Task: estimate the PBEsol on HSE06 geometries result for a Rh atom occupying a Zn lattice site (RhZn) in wurtzite ZnO (charge +2, spin 1/2, about Cs symmetry, nucleus: Zn with 4 O at 1.94 to 2.06 Å, 3.42 Å from the atom with the most spin, mean of 2 alike) (remark: the isotropic part lacks core polarization).
Answer: isotropic ⁶⁷Zn hyperfine coupling a 5.78 MHz and axial ⁶⁷Zn hyperfine coupling b (A∥ = a + 2b) 1.07 MHz